DFT results

| compound | symmetry | functional | result |
|---|---|---|---|
| orthorhombic Ca2Co2Ir3B4 | Fmmm, #69 | r2SCAN | interband contribution to ε_2 at 3 eV 12; interband contribution to ε_2 at 5 eV 6.8 |
| monoclinic Y3Cu4Ga2 | C2/m, #12 | r2SCAN | C_abs/V of a small sphere in water (400–700 nm) 30 μm²/μm³; C_abs/V of a small sphere in water (700–1350 nm) 4.4 μm²/μm³ |